DFT results

* amorphous form of InGaZnO₄, O atom (bonded to 3 In at 2.05 to 2.15 Å), defect-free, melt-quenched sample 4: r2SCAN with semicore states (remark: such values missed their lab check; a learned potential made the glass) electric quadrupole coupling constant C_Q of the O-17 nucleus 4.75 MHz